Simulation summary

When cleavage through a sheet of interstitial He in the (111) plane of Cu in Fm-3m (4.52 He per nm² or 1 per 4 primitive cells of the plane, neutral cell, cut between atomic planes 2.06 Å apart, with He in the crystal before cleaving) is calculated with r²SCAN (remark: the guests' form in the crystal is probably only metastable), the QTAIM atomic charge q(He) is -0.10 e, the minimum He-Cu distance is 1.71 Å and the sheet-normal dilatation is 0.48 Å.